At the DFT (PBEsol) level, the band of the antisymmetric C-H stretch of CH3 bonded to Si (4 modes per cell) at the reacting site after the step O-H* + SiMe3(OMe) → O-SiMe2(OMe)* + CH4 on α-cristobalite SiO2(101) with 4.9 single silanols per nm² (1.6 nm² cell) (remark: the product may have lower forms) shows a mean bond length ⟨r⟩ of the stretching bonds of 1.103 Å.